First-principles data

When CoC4N6 (P42/mnm) is calculated with vdW-DF-cx, the computed electronic band gap is 0.00 eV. We ran r2SCAN meta-GGA on S(Se)^0 (site 3 of 3) in CdZn5S3Se3 (Cm, no. 8) (vs. pure elements, 36 atoms/cell) and found that its formation energy E_f is -0.24 eV. We ran GGA-PBEsol on Ir(Ta)^0 in TaMnIrRh (I-4m2, no. 119) (32-atom simulation cell) and found that its mean radial displacement of the defect's first coordination shell (positive outward) is -0.047 Å and its largest atomic shift in the host crystal is 0.114 Å. We ran r2SCAN meta-GGA on BaBiSe3 (P-1, no. 2) and found that its cell length a is 5.841 Å, its unit-cell parameter b is 8.149 Å and its unit-cell edge length c is 8.359 Å.